First-principles data

Compound	Case	Theory	Remark	Result
CHC(O)CHCC(a) → CHCCHCC(a) + O(a) on RuAl(110)-Al/Ru	-	r2SCAN+rVV10//rev-vdW-DF2	not checked against measurements; the slab's lower magnetic state isn't used	ΔE_rxn (species adsorbed separately) -1.04 eV
CHCHCCH(O)CH₂CH₂CCH* → CHCHCCH(O)CH₂CH₂CC* + H* on Rh(100)	-	rev-vdW-DF2	not checked against measurements	ΔE_rxn (species adsorbed separately) -0.03 eV
PtF₆ + Si → PtF₅ + SiF reaction with all species adsorbed on Pt(111)	-	r2SCAN+rVV10//rev-vdW-DF2	this method puts whole depositions too far uphill	ΔE_rxn (species adsorbed separately) -2.93 eV
CH₂CCHC(a) → CH₂C(a) + CHC(a) on nitrogen-precovered iridium (111) at 3.9 N nm⁻²	supercell area of 1.03 nm²	r2SCAN+rVV10//rev-vdW-DF2	not checked against measurements	ΔE_rxn (species adsorbed separately) 0.36 eV
reaction Ru(C2H5)Cp(CO)2* + H* → RuCp(CO)2* + C2H6* on Ru(10-11)	-	RPBE//rev-vdW-DF2	this method puts whole depositions too far uphill	ΔE_rxn (species adsorbed separately) -1.37 eV
surface reaction SiH₃N(C(CH₃)(NCH(CH₃)₂))(CH(CH₃)₂)(ads) → SiH₂N(C(CH₃)(NCH(CH₃)₂))(CH(CH₃)₂)(ads) + H(ads) on CoSi₂(110) with Co/Si termination	-	r2SCAN+rVV10//rev-vdW-DF2	not checked against measurements; a lower, chelated state may have been missed	ΔE_rxn (species adsorbed separately) -1.72 eV
Ta(CH₃)Cl₂* → Ta(CH₃)Cl* + Cl* on the N-terminated ε-TaN(101̄1) surface	-	optB88-vdW//rev-vdW-DF2	this method puts whole depositions too far uphill	ΔE_rxn (species adsorbed separately) -0.51 eV
hydroxylated (101) face of α-cristobalite (SiO₂) bearing 4.9 Q³ silanols per nm²	etch step (*O)3Si(CH3) + HF(g) + H2O(g) → (*O)3SiF + CH4(g) + H2O(g) (HF replacing CH3, with H2O as the proton's relay), cell area 1.63 nm²	rev-vdW-DF2//r2SCAN+rVV10	not checked against measurements; other bonds change too	ΔE_rxn with reactants and products at infinite separation -1.26 eV; reaction energy from separated reactants to adsorbed products -1.69 eV; desorption energy E_des of both gas-phase products 0.43 eV